Computed values

formula; case; method; remark; result
β-Si3N4(0001) with 6.0 NH2 and 6.0 NH per nm²; reaction N-H* + AlHMe2 → N-AlMe2* + H2 (first ligand exchange), 1.50 nm² cell; RPBE//r²SCAN+rVV10; r2SCAN+rVV10 missed its lab check on barriers; "activation energy from the adsorbed state 1.39 eV; energy of the transition state with respect to the infinitely separated reactants 0.60 eV; reverse activation barrier E_a,r with respect to the adsorbed products 1.12 eV"
bare GaP(110); "etch step *GaCl2 + Cl2(g) → *GaCl2-Cl + Cl (on 1 P), where Cl is shared with Ga (Cl2 splitting its Cl-Cl bond; once the site has reacted with 2 Cl2), 1.25 nm² cell"; r²SCAN+rVV10; "not checked against measurements; a barrierless path may exist; a higher saddle may lie on the way; a lower path may exist; the molecule first splits at other atoms; the saddle covers only a later part of the step"; "ΔE‡ relative to the initial state of the path 0.36 eV; E_TS (relative to separated reactants) -3.11 eV"
β-ZrF4(-111); ligand transfer F* + Ga(CH3)3 → CH3* + GaF(CH3)2, which hands CH3 to a top Zr atom (originally bonded to 6 F), 1.80 nm² cell; rev-vdW-DF2//r²SCAN+rVV10; "r2SCAN+rVV10 missed its lab check on barriers; a higher saddle may lie on the way; a lower path may exist"; "activation energy from the adsorbed state 0.53 eV; E_TS relative to the separated reactants 0.06 eV; reverse barrier height referenced to the adsorbed products 0.37 eV"
Br-Si(100) surface (2×1, 1 Br on each dimer atom); "etch step (*Si)2SiBr2 + HCl(g) → (*Si)SiBr2Cl + *SiH (HCl breaking the Si-Si back bond; once the site has reacted with 1 Br2), 1.18 nm² cell"; RPBE//r²SCAN+rVV10; "r2SCAN+rVV10 missed its lab check on barriers; a barrierless path may exist; a lower path may exist; includes the strain of a crowded layer; one ligand starts as a bridge to another atom"; "activation energy from the adsorbed state 2.62 eV; E_TS (relative to separated reactants) 2.64 eV; E_a,rev 1.61 eV"
α-cristobalite SiO2(101) with 4.9 single silanols per nm²; "reaction O-TaCl2(OH)2* + H2O → O-TaCl(OH)3* + HCl (co-reactant's ligand exchange; following O-H* + TaCl5 → O-TaCl4* + HCl and then O-TaCl4* + H2O → O-TaCl3(OH)* + HCl and then O-TaCl3(OH)* + H2O → O-TaCl2(OH)2* + HCl; the grafted Ta is bonded to one O and one OH of the surface), 1.63 nm² cell"; HSE06-D3(BJ)//r²SCAN+rVV10 with a ωB97M-V cluster correction; "r2SCAN+rVV10 missed its lab check on barriers; the saddle may be that of another motion"; "activation energy from the adsorbed state 0.94 eV; energy of the transition state with respect to the infinitely separated reactants 0.12 eV; reverse activation barrier E_a,r with respect to the adsorbed products 0.04 eV; overall activation energy (maximum energy increase from any state to any later state, including desorption) 1.38 eV"
MgF2(110); ligand transfer F* + AlCl(CH3)2 → Cl* + AlF(CH3)2, which hands Cl to a top Mg atom (originally bonded to 5 F), 1.58 nm² cell; r²SCAN+rVV10; "this method missed its lab check on barriers; no saddle was found; the ligand ends on another atom"; activation energy from the adsorbed state 2.10 eV
amorphous silicon oxycarbide with 9% C and no H (modelled as Si42C10O64); reaction Si-C + CH3OH → Si-OCH3 + H-C of one molecule with one Si-C bond, at one 1.93 Å bond picked as typical, with the attacked Si bonded to 2 O and 2 C, and the leaving C to 4 Si at angles of 109°, 113° and 117° to the bond; rev-vdW-DF2 on r²SCAN+rVV10 geometries; "barely checked against measurements; the glass is a bond-switching model; other bonds change too; probably about 0.2 eV too low, to judge by coupled cluster on molecules; includes the molecule's move from another atom, where it may react more easily"; E_TS − E(lowest state of the molecule beside the bond) 3.97 eV
a-HfO2 with 6.7 OH/nm²; "reaction O-Hf(C5H5)(NMe2)2* + H2O → O-Hf(C5H5)(NMe2)(OH)* + HNMe2 (co-reactant's ligand exchange; following O-H* + HfCp(NMe2)3 → O-Hf(C5H5)(NMe2)2* + HNMe2; the grafted Hf is bonded to one O and one OH of the surface), 1.19 nm² cell"; ωB97M-V//r²SCAN+rVV10; "r2SCAN+rVV10 missed its lab check on barriers; a higher saddle may lie on the way; one patch of a glass that a learned potential made; the barrier may be largely the molecule's release from another site"; "activation energy from the adsorbed state 0.81 eV; TS energy vs. separated reactants -0.09 eV; E_b,rev referenced to the adsorbed products 1.57 eV"
4H-SiC(0001) with a monolayer of H bonded atop the surface Si atoms, one per Si; reaction Si-H* + AlMe3 → Si-AlMe2* + CH4 (ligand exchange on a hydrogen-ended surface), 0.98 nm² cell; HSE06-D3(BJ)//r²SCAN+rVV10; "not checked against measurements; on the hexagonally stacked one of this polytype's two terraces"; "activation energy from the adsorbed state 1.60 eV; energy of the transition state with respect to the infinitely separated reactants 1.07 eV; reverse activation barrier E_a,r with respect to the adsorbed products 1.73 eV; overall activation energy (maximum energy increase from any state to any later state, including desorption) 1.60 eV"
alpha-AlF3 (01-12) slab with one surplus AlF3 formula unit on the surface; ligand transfer F* + AlCl3 → Cl* + AlFCl2, which hands Cl to the added Al atom (originally bonded to 5 F), 1.92 nm² cell; RPBE//r²SCAN+rVV10; "r2SCAN+rVV10 missed its lab check on barriers; a higher saddle may lie on the way; a lower path may exist; the barrier may be largely the molecule's release from another site"; "activation energy from the adsorbed state 1.20 eV; E_TS relative to the separated reactants 0.24 eV; reverse barrier height referenced to the adsorbed products 0.75 eV"
bare Pd(111) surface; reaction AlMe3 → AlMe2* + Me* (dissociative adsorption), 1.05 nm² cell; rev-vdW-DF2//r²SCAN+rVV10; "r2SCAN+rVV10 missed its lab check on barriers; its electronic state is in doubt"; "activation energy from the adsorbed state 0.04 eV; TS energy vs. separated reactants -1.92 eV; E_a,rev 0.30 eV"
bare α-Al2O3(0001); etch step SF6(g) → 3 F (each on 1 Al) + SF3 (near the surface, with no covalent bond to it), where the SF3 is held as a cation (SF6 breaking its S-F bond), 1.37 nm² cell; r²SCAN+rVV10; "not checked against measurements; a spin crossing wasn't calculated; the saddle may be that of another motion"; "activation energy from the adsorbed state 0.96 eV; E_TS relative to the separated reactants 0.50 eV; reverse reaction barrier 3.12 eV; overall activation energy, taken as the largest climb from any state to a later one 0.96 eV"
Cu2O(111) (clean surface); etch step Br2(g) → 2 Br (each on 1 Cu), with the surface's Cu-Cu formed, and Cu-Cu and Cu-Cu parted (Br2 breaking its Br-Br bond), 1.24 nm² cell; r²SCAN+rVV10; "not checked against measurements; no saddle was found; the surface is metastable, as it has a lower form"; ΔE‡ relative to the initial state of the path 0.00 eV
ZnF2 (110); ligand transfer F* + SiHCl(CH3)2 → H* + SiFCl(CH3)2, which hands H to a top Zn atom (originally bonded to 5 F), 1.65 nm² cell; RPBE//r²SCAN+rVV10; "r2SCAN+rVV10 missed its lab check on barriers; a lower path may exist; the barrier may be largely the molecule's release from another site"; "activation energy from the adsorbed state 1.54 eV; E_TS relative to the separated reactants 1.53 eV; reverse barrier height referenced to the adsorbed products 1.91 eV"
Si28B6P4O75 model of BPSG with three B and two P for every 14 Si; reaction P=O + HCl → P(Cl)-OH of one molecule with one P=O bond, at one 1.45 Å bond picked as typical, with the attacked P bonded to O at 1.45, O at 1.56, O at 1.56 and O at 1.58 Å, and the double bond's O to 1 P; r²SCAN on r²SCAN+rVV10 geometries; "barely checked against measurements; the glass is a bond-switching model; probably about 0.2 eV too low, to judge by coupled cluster on molecules"; E_TS − E(lowest state of the molecule beside the bond) 1.27 eV
SrTiO3 in the amorphous state; reaction Ti-O + NH3 → Ti-NH2 + H-O of one molecule with one Ti-O bond, at one 1.78 Å bond picked as typical, with the attacked Ti bonded to 4 O, and the leaving O to 1 Ti and 3 Sr at angles of 99°, 108° and 133° to the bond; r²SCAN+rVV10; "barely checked against measurements; a learned potential made the glass; other bonds change too; probably about 0.2 eV too low, to judge by coupled cluster on molecules; the search is unsure in glasses with a metal; includes the molecule's move from another atom, where it may react more easily; the attacked bond doesn't fully break"; E_TS − E(lowest state of the molecule beside the bond) 1.56 eV
amorphous GeS2; reaction S-S + NH3 → S-NH2 + H-S of one molecule with one S-S bond, mean over 3 typical bonds; r²SCAN on r²SCAN+rVV10 geometries; "barely checked against measurements; a learned potential made the glass; probably about 0.2 eV too low, to judge by coupled cluster on molecules; many such bonds gave no path; at some sites it includes the molecule's move from another atom, where it may react more easily"; E_TS − E(lowest state of the molecule beside the bond) 2.21 eV
otherwise clean (10-10)-oriented AlN surface; reaction H* + H* → H2(g) (recombinative desorption) at two top atoms that face each other across a trough (Al-H and N-H), 1.23 nm² cell; r²SCAN+rVV10; this method missed its lab check on barriers; "activation energy 1.13 eV; E_b,rev referenced to the adsorbed products 0.02 eV; overall activation energy, largest rise from any state to a later one, with desorption included 1.38 eV"
bare Ta(110) surface; "reaction Co(C5H5)(CO)* → Co(C5H5)* + CO* (further dissociation; following CoCp(CO)2 → Co(C5H5)(CO)* + CO*; the grafted Co is bonded to four Ta of the surface), 1.23 nm² cell"; r²SCAN+rVV10; "not checked against measurements; a structure isn't fully relaxed; the saddle may be that of another motion"; "activation energy 0.90 eV; E_a,rev 1.03 eV"
clean InP(111)A-2×2; "reaction In(CH3)3(g) → In(CH3)2* + CH3* (dissociative adsorption; In(CH3)2 goes to the P atom and CH3 to the In atom) at two bonded surface atoms (bare In and bare P), 1.80 nm² cell"; r²SCAN+rVV10; "this method missed its lab check on barriers; no saddle was found; the barrier from the intact adsorbed state is unknown"; E_a (relative to the path's starting point) 0.00 eV
unpassivated Ge(100) p(2×2) surface with buckled dimers; reaction Ti(OiPr)4 → Ti(OiPr)3* + OiPr* (dissociative adsorption), 1.28 nm² cell; rev-vdW-DF2//r²SCAN+rVV10; "r2SCAN+rVV10 missed its lab check on barriers; a lower path may exist; crowded by its periodic images"; "activation energy from the adsorbed state 0.28 eV; TS energy vs. separated reactants -1.21 eV; E_a,rev 0.14 eV; overall reaction barrier, maximum energy rise from any state to a subsequent state 0.28 eV"
AlOF (amorphous); ligand transfer F* + AlCl3 → Cl* + AlFCl2, which hands Cl to a top Al atom (originally bonded to 4 F and 2 O), 1.39 nm² cell; RPBE//r²SCAN+rVV10; "r2SCAN+rVV10 missed its lab check on barriers; a higher saddle may lie on the way; one site of one small amorphous model; the saddle covers only part of the step; the saddle may be that of another motion; the starting site has a lower form"; "activation energy from the adsorbed state 0.95 eV; E_TS relative to the separated reactants 0.45 eV; reverse barrier height referenced to the adsorbed products 1.16 eV"
LaCl3 (10-10); ligand transfer Cl* + Hacac → acac* + HCl, which hands acac to a top La atom (originally bonded to 8 Cl), 1.96 nm² cell; RPBE//r²SCAN+rVV10; "r2SCAN+rVV10 missed its lab check on barriers; a lower path may exist"; "activation energy from the adsorbed state 0.64 eV; E_TS relative to the separated reactants 0.50 eV; reverse barrier height referenced to the adsorbed products 0.18 eV; overall energy barrier, desorption included (largest energy rise from any state to any later state) 0.64 eV"
LaF3 (0001); ligand transfer F* + Al(C2H5)3 → C2H5* + AlF(C2H5)2, which hands C2H5 to a top La atom (originally bonded to 9 F), 1.33 nm² cell; rev-vdW-DF2//r²SCAN+rVV10; "r2SCAN+rVV10 missed its lab check on barriers; a higher saddle may lie on the way; a lower path may exist"; "activation energy from the adsorbed state 1.54 eV; E_TS relative to the separated reactants 0.19 eV; reverse barrier height referenced to the adsorbed products 0.38 eV; overall energy barrier, desorption included (largest energy rise from any state to any later state) 2.20 eV"